{"formula": "Si0.5Ge0.5(100)-(2×1), with one H on each dimer atom versus amorphous SiO2 with 4.1 OH per nm²", "case": "initial uptake of HfCl4 after the inhibitor (dimethylamino)trimethylsilane (100 Pa; a layer with a one-molecule gap in each cell wherever it stays), precursor at 10 Pa", "xc": "transition-state theory on optB88-vdW//r²SCAN+rVV10 (no better than guessing on published processes)", "remark": "r2SCAN+rVV10 missed its lab check on sticking probabilities; first steps on ideal surfaces, not a film's selectivity; one patch of a glass that a learned potential made; the limits are for a further step that takes 1 s or no time; the slab has a lower form; this approach missed its lab check on selectivity; uptake on SiO2 may be too high", "lower bound on log₁₀ of the uptake rate on H-passivated SiGe relative to that on SiO₂ (T = 150 °C)": -13.6, "lower bound on log₁₀ of the uptake rate on H-passivated SiGe relative to that on SiO₂ (T = 250 °C)": -11.0, "upper bound on log10 of the uptake rate ratio of H-terminated SiGe to SiO₂ at 150 °C": -10.6, "upper bound on log10 of the uptake rate ratio of H-terminated SiGe to SiO₂ at 250 °C": -8.7}